DFT results

compound; space group; functional; total (electronic + ionic) dielectric constant; observed
cubic PbF2; #225; r2SCAN meta-GGA; 30.7; static permittivity 29 (fluorite, single crystal, 298 K)
orthorhombic NaOH; #31; r2SCAN meta-GGA; 5.4; -
orthorhombic H2O; #36; r2SCAN meta-GGA; 2.9; H2O (ice Ih, P63/mmc): static permittivity 94 (273 K)
orthorhombic CsCeCuS3; #63; r2SCAN meta-GGA; 12.8; -
orthorhombic TlVO2(TeO3); #33; r2SCAN meta-GGA; 19.2; -
orthorhombic Na2UO4; #65; r2SCAN meta-GGA; 7.7; -
cubic CsLi2Sb; #225; HSE06 hybrid DFT; 45.4; -
rhombohedral BaCaTi2O6; #146; r2SCAN meta-GGA; 47.9; -
monoclinic PdP4S5; #11; r2SCAN+rVV10; 7.1; -
orthorhombic LiBiS2; #62; r2SCAN meta-GGA; 18.5; -
rhombohedral LiAsF6; #148; r2SCAN meta-GGA; 5.1; -
rhombohedral Na4CdAs2; #166; r2SCAN+rVV10; 8.8; -
monoclinic LiAsSe2; #9; r2SCAN meta-GGA; 15.4; -
Rb2BiCl3F2; P21/m; r2SCAN+rVV10; 11.4; -
monoclinic BaS2; #15; r2SCAN meta-GGA; 9.4; -
CsMgF3; Pm-3m; r2SCAN meta-GGA; 7.1; -